Y$_{2}$Ir$_{4}$ZnGe$_{3}$ [No. 115] was studied in DFT-r2SCAN, where its minimum iridium–germanium bond distance d$_{min}$ equals 2.40 Å, its minimum iridium–zinc bond distance d$_{min}$ equals 2.50 Å and its minimum yttrium–iridium bond distance d$_{min}$ equals 3.16 Å.